DFT results

| formula | space group | theory | remark | result | observed |
|---|---|---|---|---|---|
| Ba3Co10O17 | #166 | r2SCAN+rVV10 | - | largest atomic magnetic moment 2.45 μB; magnetisation μ0M 0.10 T; Fermi-level spin polarization magnitude 20 %; ferromagnetic stabilization energy relative to the lowest competing magnetic order -50 meV per magnetic atom | - |
| NiCd4Zn3Sn8Sb16 | #82 | r2SCAN+rVV10 | - | largest atomic magnetic moment 0.45 μB; magnetisation μ0M 0.00 T; Fermi-level spin polarization magnitude 0.00 %; ferromagnetic stabilization energy relative to the lowest competing magnetic order -7 meV per magnetic atom | - |
| Sc6FeSb2 | P-62m | r2SCAN meta-GGA | - | largest atomic magnetic moment 2.38 μB; magnetisation μ0M 0.05 T; Fermi-level spin polarization magnitude 56 %; ferromagnetic stabilization energy relative to the lowest competing magnetic order 6 meV per magnetic atom | - |
| VNiGa | #194 | r2SCAN meta-GGA | - | largest atomic magnetic moment 1.53 μB; magnetisation μ0M 0.00 T; Fermi-level spin polarization magnitude 0.00 %; ferromagnetic stabilization energy relative to the lowest competing magnetic order -165 meV per magnetic atom | - |
| Gd3ScO6 | #206 | r2SCAN meta-GGA | - | largest atomic magnetic moment 6.85 μB; magnetisation μ0M 0.00 T; ferromagnetic stabilization energy relative to the lowest competing magnetic order -5.2 meV per magnetic atom | - |
| Bi2FeGaO6 | #146 | r2SCAN meta-GGA | - | largest atomic magnetic moment 3.83 μB; magnetisation μ0M 0.00 T; ferromagnetic stabilization energy relative to the lowest competing magnetic order -25 meV per magnetic atom | - |
| Y8TcSi7O28 | #8 | r2SCAN0 | the magnetic order is undecided | largest atomic magnetic moment 0.52 μB; magnetisation μ0M 0.02 T | - |
| CaMg28Cr2VO32 | #42 | HSE06 hybrid DFT | the magnetic order is undecided | largest atomic magnetic moment 3.10 μB; magnetisation μ0M 0.10 T; ferromagnetic stabilization energy relative to the lowest competing magnetic order -23 meV per magnetic atom | - |
| Zn4Fe4Rh3SbO16 | C2/m | HSE06 hybrid DFT | - | largest atomic magnetic moment 4.05 μB; magnetisation μ0M 0.00 T; ferromagnetic stabilization energy relative to the lowest competing magnetic order -7 meV per magnetic atom | - |
| Ba24Mn7TaO40 | I-4m2 | r2SCAN+U | the magnetic order is undecided | largest atomic magnetic moment 2.80 μB; magnetisation μ0M 0.04 T; Fermi-level spin polarization magnitude 100 %; ferromagnetic stabilization energy relative to the lowest competing magnetic order -2 meV per magnetic atom | - |
| Sr3Ni2O6 | #139 | r2SCAN meta-GGA | - | largest atomic magnetic moment 0.84 μB; magnetisation μ0M 0.00 T; Fermi-level spin polarization magnitude 0.00 %; ferromagnetic stabilization energy relative to the lowest competing magnetic order -5 meV per magnetic atom | - |
| LiCa7V8O16 | #12 | r2SCAN meta-GGA | - | largest atomic magnetic moment 2.10 μB; magnetisation μ0M 0.00 T; Fermi-level spin polarization magnitude 0.00 %; ferromagnetic stabilization energy relative to the lowest competing magnetic order -160 meV per magnetic atom | - |
| Fe5Co2 | #166 | r2SCAN meta-GGA | - | largest atomic magnetic moment 3.00 μB; magnetisation μ0M 2.50 T; Fermi-level spin polarization magnitude 6 %; ferromagnetic stabilization energy relative to the lowest competing magnetic order 200 meV per magnetic atom | - |
| HoMnAl | Imma | r2SCAN meta-GGA | 4f moments left out | largest atomic magnetic moment 3.75 μB; magnetisation μ0M 0.00 T; Fermi-level spin polarization magnitude 0.00 %; ferromagnetic stabilization energy relative to the lowest competing magnetic order -61 meV per magnetic atom | - |
| La5Pb2Sb | #55 | r2SCAN+rVV10 | - | largest atomic magnetic moment 0.25 μB; magnetisation μ0M 0.06 T; Fermi-level spin polarization magnitude 2 %; ferromagnetic stabilization energy relative to the lowest competing magnetic order 16 meV per magnetic atom | - |
| Nb2WSe2S4 | #8 | r2SCAN+D4 | - | largest atomic magnetic moment 0.09 μB; magnetisation μ0M 0.03 T; Fermi-level spin polarization magnitude 23 % | - |
| Th6Mn23-type Hf6Co23 | - | r2SCAN+rVV10 | - | largest atomic magnetic moment 2.15 μB; magnetisation μ0M 1.05 T; Fermi-level spin polarization magnitude 29 %; ferromagnetic stabilization energy relative to the lowest competing magnetic order 54 meV per magnetic atom | saturation moment per atom = 0.523 μB (Th6Mn23 type) |
| Hf6Zn6N | Fd-3m | r2SCAN meta-GGA | the magnetic order is undecided | largest atomic magnetic moment 0.07 μB; magnetisation μ0M 0.07 T; Fermi-level spin polarization magnitude 22 %; ferromagnetic stabilization energy relative to the lowest competing magnetic order 2 meV per magnetic atom | - |
| Y7SbS5 | Cmcm | r2SCAN+rVV10 | - | largest atomic magnetic moment 0.03 μB; magnetisation μ0M 0.01 T; Fermi-level spin polarization magnitude 8 % | - |
| LuCrO4 | I41/a | r2SCAN+U | - | largest atomic magnetic moment 0.81 μB; magnetisation μ0M 0.00 T; ferromagnetic stabilization energy relative to the lowest competing magnetic order -2 meV per magnetic atom | - |
| ZnMnO(PO4) | C2/c | r2SCAN+U | - | largest atomic magnetic moment 3.30 μB; magnetisation μ0M 0.00 T; ferromagnetic stabilization energy relative to the lowest competing magnetic order -2 meV per magnetic atom | - |
| Co2P | P-6 | r2SCAN meta-GGA | - | largest atomic magnetic moment 1.22 μB; magnetisation μ0M 0.00 T; Fermi-level spin polarization magnitude 0.00 % | - |
| TlCa8Cr7F40 | P-1 | r2SCAN+U | the magnetic order is undecided | largest atomic magnetic moment 2.38 μB; magnetisation μ0M 0.04 T; ferromagnetic stabilization energy relative to the lowest competing magnetic order -1 meV per magnetic atom | - |
| FeTa2S6 | #162 | r2SCAN+rVV10 | the magnetic order is undecided | largest atomic magnetic moment 3.52 μB; magnetisation μ0M 0.00 T; Fermi-level spin polarization magnitude 0.00 %; ferromagnetic stabilization energy relative to the lowest competing magnetic order -1 meV per magnetic atom | - |
| Lu8Y7MoO24 | #164 | r2SCAN0 | - | largest atomic magnetic moment 1.88 μB; magnetisation μ0M 0.00 T; ferromagnetic stabilization energy relative to the lowest competing magnetic order -1 meV per magnetic atom | - |
| TiCuIn | #194 | r2SCAN meta-GGA | - | largest atomic magnetic moment 0.73 μB; magnetisation μ0M 0.00 T; Fermi-level spin polarization magnitude 0.00 %; ferromagnetic stabilization energy relative to the lowest competing magnetic order -14 meV per magnetic atom | - |
| V4SiSe4S4 | #216 | r2SCAN+rVV10 | the magnetic order is undecided | largest atomic magnetic moment 1.30 μB; magnetisation μ0M 0.00 T | - |
| Gd2ZrO5 | Pnma | r2SCAN meta-GGA | the magnetic order is undecided | largest atomic magnetic moment 6.88 μB; magnetisation μ0M 0.00 T; ferromagnetic stabilization energy relative to the lowest competing magnetic order -2 meV per magnetic atom | - |
| OsSi7O16 | #5 | r2SCAN meta-GGA | - | largest atomic magnetic moment 0.90 μB; magnetisation μ0M 0.06 T | - |
| Fe6Ga2Al | C2/m | r2SCAN meta-GGA | - | largest atomic magnetic moment 2.73 μB; magnetisation μ0M 1.58 T; Fermi-level spin polarization magnitude 10 %; ferromagnetic stabilization energy relative to the lowest competing magnetic order 66 meV per magnetic atom | - |
| Sc5Ge2 | #15 | r2SCAN meta-GGA | the magnetic order is undecided | largest atomic magnetic moment 0.30 μB; magnetisation μ0M 0.00 T; Fermi-level spin polarization magnitude 0.00 %; ferromagnetic stabilization energy relative to the lowest competing magnetic order -3 meV per magnetic atom | - |
| Fe31Ga | Fm-3m | r2SCAN meta-GGA | - | largest atomic magnetic moment 2.81 μB; magnetisation μ0M 2.51 T; Fermi-level spin polarization magnitude 70 %; ferromagnetic stabilization energy relative to the lowest competing magnetic order 144 meV per magnetic atom | - |